First-principles data

Calculations on As2ClSe2 (P-1) with r²SCAN+rVV10 yield an electron DOS effective mass of 2.1 m_0, a N_c at 300 K of 7.8e+19 cm⁻³, an energy offset of the second conduction band from the first of 0.14 eV, a hole eff. mass of 1.1 m_0, a DOS effective mass m*_DOS (holes) of 2.3 m_0 and an effective DOS N_v (T = 300 K) of 8.6e+19 cm⁻³.
With r2SCAN, we obtain for F6PuRu (P-1) an electron DOS effective mass of 18 m_0, a N_c at 300 K of 1.9e+21 cm⁻³, an E(next same-spin CB) − E(lowest CB) of 0.64 eV, a hole eff. mass of 45 m_0, a DOS effective mass m*_DOS (holes) of 28 m_0 and an effective DOS N_v (T = 300 K) of 3.7e+21 cm⁻³.
Calculations on Br6Cl2CoGa2 (C2/m) with r²SCAN+U+rVV10 yield an electron DOS effective mass of 23 m_0, a N_c at 300 K of 2.7e+21 cm⁻³, an E(next same-spin CB) − E(lowest CB) of 0.34 eV, a hole eff. mass of 3.3 m_0, a DOS effective mass m*_DOS (holes) of 3.3 m_0 and an effective DOS N_v (T = 300 K) of 1.5e+20 cm⁻³.
With r²SCAN+rVV10, we obtain for Au3LiTe4Zr (P-43m) an electron DOS effective mass of 0.19 m_0, a N_c at 300 K of 2e+18 cm⁻³, an energy offset of the second conduction band from the first of 0.57 eV, a hole eff. mass of 0.68 m_0, a DOS effective mass m*_DOS (holes) of 2.1 m_0 and an effective DOS N_v (T = 300 K) of 7.7e+19 cm⁻³.
With r2SCAN, we obtain for BaF8Mg2Sr (I-4) an electron DOS effective mass of 0.53 m_0, a N_c at 300 K of 9.8e+18 cm⁻³, an energy offset of the second conduction band from the first of 1.80 eV, a hole eff. mass of 11 m_0, a DOS effective mass m*_DOS (holes) of 20 m_0 and an effective DOS N_v (T = 300 K) of 2.2e+21 cm⁻³.
Calculations on Cu2Se4W (I-42m) with r²SCAN+rVV10 yield an electron DOS effective mass of 2.3 m_0, a N_c at 300 K of 8.7e+19 cm⁻³, an energy offset of the second conduction band from the first of 0.00 eV, a hole eff. mass of 1.0 m_0, a DOS effective mass m*_DOS (holes) of 2.1 m_0 and an effective DOS N_v (T = 300 K) of 7.8e+19 cm⁻³.
With r²SCAN+rVV10, we obtain for B2NpO6 (C2) an electron DOS effective mass of 37 m_0, a N_c at 300 K of 5.5e+21 cm⁻³, an E(next same-spin CB) − E(lowest CB) of 0.35 eV, a DOS effective mass m*_DOS (holes) of 28 m_0, an effective DOS N_v (T = 300 K) of 3.7e+21 cm⁻³ and an E(VB) − E(VB−1) in the spin channel of the valence-band maximum of 1.06 eV.
With r²SCAN+U, we obtain for Ba4NaO12U3 (Im-3m) an electron DOS effective mass of 11 m_0, a N_c at 300 K of 8.6e+20 cm⁻³, an E(next same-spin CB) − E(lowest CB) of 0.00 eV, a DOS effective mass m*_DOS (holes) of 45 m_0, an effective DOS N_v (T = 300 K) of 7.7e+21 cm⁻³ and an E(VB) − E(VB−1) in the spin channel of the valence-band maximum of 0.00 eV.